Simulation summary

WC run on La2Au2GePb [P3m1] (remark: doubtful) finished: electronic density of states near the Fermi level (within about 0.2 eV) = 0.136 states/eV per atom
PBE run on SiC [R3m], at a pressure of 6 GPa finished: electronic density of states near the Fermi level (within about 0.2 eV) = 0.143 states/eV per atom
rSCAN run on ordered In0.5Ga0.5 [Pm-3m] finished: electronic density of states near the Fermi level (within about 0.2 eV) = 0.394 states/eV per atom, Fermi velocity averaged over the Fermi surface = 15.11 10⁵ m/s
r2SCAN+D3(BJ) run on AuInSn2 [P-3m1] finished: electronic density of states near the Fermi level (within about 0.2 eV) = 0.326 states/eV per atom, Fermi velocity averaged over the Fermi surface = 9.664 10⁵ m/s
PW91 run on GeSn2 [P-3m1], at a pressure of 4.5 GPa finished: electronic density of states near the Fermi level (within about 0.2 eV) = 0.073 states/eV per atom
PBE run on Li3Pb [Fm-3m] finished: electronic density of states near the Fermi level (within about 0.2 eV) = 0.329 states/eV per atom, Fermi velocity averaged over the Fermi surface = 8.206 10⁵ m/s, G_Hill = 16.81 GPa, modulus of elasticity (Hill average) = 41.58 GPa, second-order elastic constant C11 = 34.59 GPa, second-order elastic constant C12 = 22.16 GPa
PBE+SOC run on antiperovskite ZnCNi3 finished: electronic density of states near the Fermi level (within about 0.2 eV) = 0.829 states/eV per atom
PBE+D3(BJ) run on ordered NbS0.5SeTe0.5 [P3m1], (0001)-plane biaxial strain: +1%, cell clamped out of plane finished: electronic density of states near the Fermi level (within about 0.2 eV) = 0.968 states/eV per atom, strain energy Es = 2.028 meV atom⁻¹, mean in-plane stress σ∥ (positive = tensile) = 1.776 GPa
r²SCAN run on ZrN [P6_3/mmc], -1.5% (0001) biaxial strain finished: electronic density of states near the Fermi level (within about 0.2 eV) = 0.276 states/eV per atom
LDA run on TiMoGe2 [P-6m2], +2.4% (0001) biaxial strain finished: electronic density of states near the Fermi level (within about 0.2 eV) = 0.662 states/eV per atom, Fermi velocity averaged over the Fermi surface = 3.568 10⁵ m/s, strain energy Es = 8.218 meV atom⁻¹, mean in-plane stress σ∥ (positive = tensile) = 3.147 GPa
optB88-vdW run on TaWS4 [P-6m2], +0.5% biaxial strain in the (0001) plane finished: electronic density of states near the Fermi level (within about 0.2 eV) = 0.405 states/eV per atom, strain energy Es = 0.770 meV atom⁻¹, mean in-plane stress σ∥ (positive = tensile) = 1.325 GPa
r²SCAN run on Cu6ZnBi [Pmm2], +1% (010) biaxial strain finished: electronic density of states near the Fermi level (within about 0.2 eV) = 0.278 states/eV per atom, strain energy Es = 0.717 meV atom⁻¹, mean in-plane stress σ∥ (positive = tensile) = 0.973 GPa
LAK run on WC-type VN (remark: doubtful) finished: electronic density of states near the Fermi level (within about 0.2 eV) = 0.096 states/eV per atom
PBEsol run on ordered Sn0.5Ge0.5 [P6_3mc] (remark: doubtful) finished: electronic density of states near the Fermi level (within about 0.2 eV) = 0.040 states/eV per atom
LDA run on PdNi7 [P2/m], +3% biaxial strain in the (001) plane, other dimensions held finished: electronic density of states near the Fermi level (within about 0.2 eV) = 1.799 states/eV per atom, spin polarization ratio near the Fermi energy = -80.29 %, maximum spin magnetic moment on a single atom = 0.673 μ_B
WC run on MnHfSi [P6_3/mmc] (remark: doubtful) finished: electronic density of states near the Fermi level (within about 0.2 eV) = 1.056 states/eV per atom